VTi3C2N2 in P4/mmm
functional: GGA-PBEsol
average DOS within approximately ±0.2 eV of the Fermi level: 0.413 states/eV per atom
G_H: 213.1 GPa
aggregate Young's modulus Y (VRH): 516.4 GPa
C11: 649.9 GPa
C12: 125.0 GPa
C13: 134.8 GPa

InGaAlVAs4 in Pm
functional: r²SCAN
volume per atom: 24.4 Å3/atom